Computed values

## Ru(0001), with a quarter layer of O in hcp hollows (2×2), surface Ru atom (bonded to 12 Ru; 3.2 Å below the surface's top heavy atom; one of 16 alike)
RPBE ΔSCF on r²SCAN+rVV10 geometries results
BE(Ru 3d5/2) relative to the Fermi edge with single-line experimental calibration: 280.18 eV
ΔBE(Ru 3d5/2) vs. the substrate peak: 0.18 eV

## BN (F-43m), interstitial H, charge -1, atom: B with 1 H at 1.18 Å and 4 N at 1.57 to 1.98 Å, 1.2 Å from the defect
HSE06 ΔSCF on r²SCAN geometries results
remark: such values missed their lab check, which had only other elements
B 1s core-level shift (CLS) referenced to the ideal bulk crystal: -1.75 eV

## Y-doped wurtzite GaN with Y on 8.33% of cation sites, Ga44Y4N48 SQS (one configuration), (0001) film strained biaxially by +1%, homogeneous +P to -P or reverse switching through the layered hexagonal structure
HSE06 on r²SCAN+rVV10 geometries results
computed E_gap (at the transition state): 2.91 eV

## dissociation of SiCl3OC(CH3)(CHC(CH3)(O))* into acac* and SiCl3* on Si-terminated PtSi(011) (b < a < c setting), acac: acetylacetonate
harmonic transition-state theory on r²SCAN+rVV10//rev-vdW-DF2 results
remark: the same calculation in rev-vdW-DF2 missed its lab check on barriers; a lower, chelated state may have been missed; only an estimate, as no saddle converged
log10 of the forward rate constant in s⁻¹ at 200 °C: -1.5
log10 of the forward rate constant in s⁻¹ at 300 °C: 1.0
log10 of the forward rate constant in s⁻¹ at 400 °C: 2.8

## the gas-phase reaction Zn(NEtMe)2 + H2S → Zn(NEtMe)(SH) + HNEtMe
transition-state theory on ωB97M(2)//PBE0-D3(BJ) results
remark: not checked against measurements; the reactants first form a complex; the barrier from the reactants' complex may be much higher
base-10 logarithm of the per-molecule reaction rate in s⁻¹ at 200 °C and p(co-reactant) = 100 Pa: 3.0
base-10 logarithm of the per-molecule reaction rate in s⁻¹ at 300 °C and p(co-reactant) = 100 Pa: 2.9
base-10 logarithm of the per-molecule reaction rate in s⁻¹ at 400 °C and p(co-reactant) = 100 Pa: 2.8

## gaseous SnCl3(NHtBu), name: (tert-butylamido)trichlorotin
B2GP-PLYP-D3(BJ)//ωB97X-D3(BJ) results
remark: not checked against measurements; the ion is at best metastable
adiabatic ionization energy (AIE): 8.64 eV

## dissociation of C2F5Br⁻ into CF3CFBr and F⁻ in the gas phase, parent molecule: bromopentafluoroethane
ωB97M-V//ωB97X-D3(BJ) results
remark: not checked against measurements
energy of dissociation at 0 K: 2.64 eV

## dissociation of adsorbed SiF3N(CH3)2 into adsorbed N(CH3)2 and SiF3 on Si-terminated hexagonal MoSi2(10-11)
RPBE//rev-vdW-DF2 results
remark: not checked against measurements
reaction energy at infinite separation of the adsorbed species: -0.13 eV